First-principles data

compound, space group, system, theory, remark, result
aurous cyanide (AuCN), R3m, -, MACE-MPA-0+D3(BJ) (machine-learned potential), -, c11 10.59 GPa; c12 13.85 GPa; c13 9.11 GPa; c33 551.4 GPa; c44 -4.64 GPa
CClN, I4mm, -, r2SCAN+D3(BJ), -, c11 4.95 GPa; c12 6.56 GPa; c13 0.68 GPa; c33 51.13 GPa; c44 -1.33 GPa
UCuSb, P63/mmc, -, r2SCAN, doubtful: the cell is unstable against strain in DFT, c11 93.85 GPa; c12 122.9 GPa; c13 59.67 GPa; c33 120.3 GPa; c44 74.39 GPa
Ag2CuAl4, R-3m, -, MACE-MPA-0 (machine-learned potential), -, c11 92.25 GPa; c12 88.35 GPa; c13 58.05 GPa; c33 108.8 GPa; c44 2.13 GPa
terbium oxysulfide (Tb₂O₂S), I4/mmm, -, SevenNet-l3i5 (machine-learned potential), -, c11 192.1 GPa; c12 49.01 GPa; c13 33.73 GPa; c33 148.2 GPa; c44 -12.53 GPa
intermetallic MgTaPd₆, P4/mmm, -, EAM (force field), -, c11 127.9 GPa; c12 138.7 GPa; c13 125.6 GPa; c33 143.9 GPa; c44 49.44 GPa
Mn₂Rh₃Ge (manganese rhodium germanide), P6₃/mmc, on the lattice of Mn2Co3Ge, PET-OMat-S (machine-learned potential), -, c11 387.7 GPa; c12 26.42 GPa; c13 -12.57 GPa; c33 194.4 GPa; c44 -40.90 GPa
HfFeAuSi₂ (hafnium iron gold silicide), I-4m2, -, PET-OMat-S (machine-learned potential), -, c11 115.4 GPa; c12 170.7 GPa; c13 113.1 GPa; c33 274.4 GPa; c44 49.85 GPa
PtRuF₆ (platinum ruthenium fluoride), P312, -, MACE-MPA-0 (machine-learned potential), -, c11 65.26 GPa; c12 50.13 GPa; c13 43.43 GPa; c33 85.45 GPa; c44 -175.8 GPa
intermetallic Na₃RbK₂Bi₂, P3m1, -, PET-MAD-S 1.6 (machine-learned potential), -, c11 7.96 GPa; c12 29.48 GPa; c13 2.98 GPa; c33 30.54 GPa; c44 1.45 GPa
VTaGe (vanadium tantalum germanide), I4/mmm, -, PBEsol, doubtful: the cell is unstable against strain in DFT, c11 182.0 GPa; c12 202.4 GPa; c13 106.6 GPa; c33 368.3 GPa; c44 19.13 GPa
silicon tetrahydride (SiH₄), I-43m, -, r2SCAN+D3(BJ), -, c11 3.56 GPa; c12 4.04 GPa; c44 5.34 GPa
Y₃O₄Br, P4/mmm, -, HSE06, doubtful: the cell is unstable against strain in DFT, c11 190.0 GPa; c12 63.67 GPa; c13 15.50 GPa; c33 83.58 GPa; c44 -12.13 GPa
intermetallic Cd₂ScPd₃, P4/mmm, on the lattice of Mg2ScPd3, PET-OMat-S (machine-learned potential), -, c11 141.2 GPa; c12 137.6 GPa; c13 134.6 GPa; c33 127.7 GPa; c44 62.37 GPa
Ni3N2, R-3c, -, PET-OMat-S (machine-learned potential), -, c11 235.3 GPa; c12 278.6 GPa; c13 169.2 GPa; c33 157.6 GPa; c44 25.47 GPa
vanadium hemicarbide (V₂C), P-3m1, on the lattice of Ta2C, SevenNet-l3i5 (machine-learned potential), -, c11 114.0 GPa; c12 -13.15 GPa; c13 -73.82 GPa; c33 -13.36 GPa; c44 27.72 GPa
Cu₂Pb₃Se₃Te₂, R-3m, -, PET-OMat-S (machine-learned potential), -, c11 49.83 GPa; c12 54.08 GPa; c13 45.67 GPa; c33 78.42 GPa; c44 2.99 GPa
CaAlSbS, R3m, -, PET-OMat-S (machine-learned potential), -, c11 72.01 GPa; c12 34.38 GPa; c13 25.04 GPa; c33 67.70 GPa; c44 -0.43 GPa
BaSrPt₂O₆ (barium strontium platinum oxide), P3m1, -, SevenNet-l3i5 (machine-learned potential), -, c11 94.45 GPa; c12 33.61 GPa; c13 39.22 GPa; c33 203.2 GPa; c44 -2.13 GPa
intermetallic Mn₃FeNi₄, I4/mmm, -, SevenNet-0 (machine-learned potential), doubtful: it relaxed to a cell whose proportions differ from the given one's by over 8%, c11 192.7 GPa; c12 81.44 GPa; c13 143.3 GPa; c33 149.9 GPa; c44 65.57 GPa
intermetallic MgTi₄Ag₂Zn, R-3m, -, PET-OMat-S (machine-learned potential), -, c11 164.9 GPa; c12 79.44 GPa; c13 47.35 GPa; c33 183.8 GPa; c44 9.48 GPa
intermetallic AuZn₅Ga₄, R-3m, -, SevenNet-l3i5 (machine-learned potential), -, c11 56.17 GPa; c12 59.10 GPa; c13 52.47 GPa; c33 89.41 GPa; c44 2.99 GPa
CsSe₃Cl, R3m, -, MACE-MPA-0 (machine-learned potential), doubtful: it relaxed to a cell whose proportions differ from the given one's by over 8%, c11 9.62 GPa; c12 22.27 GPa; c13 0.49 GPa; c33 8.39 GPa; c44 1.54 GPa
Li₃SO₄F, P-43m, -, PBEsol, -, c11 79.57 GPa; c12 61.91 GPa; c44 -184.0 GPa
intermetallic CdMnAu₂, Fm-3m, -, SevenNet-l3i5 (machine-learned potential), -, c11 102.3 GPa; c12 103.5 GPa; c44 22.67 GPa
AlZr4In5, P4/mmm, -, PET-OMAD-S (machine-learned potential), doubtful: the cell is unstable against strain in DFT, c11 122.6 GPa; c12 49.47 GPa; c13 60.60 GPa; c33 150.7 GPa; c44 -62.87 GPa
ScAl6GaAs8, P3m1, -, PBEsol, doubtful: the cell is unstable against strain in DFT, c11 116.9 GPa; c12 47.74 GPa; c13 39.36 GPa; c33 138.2 GPa; c44 -6.95 GPa
IrInF6, R-3m, -, SevenNet-l3i5 (machine-learned potential), -, c11 6.77 GPa; c12 2.68 GPa; c13 11.41 GPa; c33 130.9 GPa; c44 6.27 GPa
Ca2TiSnO6, Fm-3m, -, MACE-MPA-0 (machine-learned potential), -, c11 310.5 GPa; c12 93.37 GPa; c44 -316.1 GPa
Ca₂ScVO₆ (calcium scandium vanadium oxide), P4/mmm, -, PET-OMat-S (machine-learned potential), -, c11 285.6 GPa; c12 82.42 GPa; c13 75.44 GPa; c33 300.2 GPa; c44 -218.0 GPa
intermetallic PdNiInBi, P4mm, -, SevenNet-0 (machine-learned potential), -, c11 81.62 GPa; c12 83.70 GPa; c13 80.84 GPa; c33 118.3 GPa; c44 -47.04 GPa
LaYGeN₂O₂, P3m1, -, r2SCAN, doubtful: the cell is unstable against strain in DFT, c11 150.8 GPa; c12 75.84 GPa; c13 75.61 GPa; c33 225.5 GPa; c44 -5.92 GPa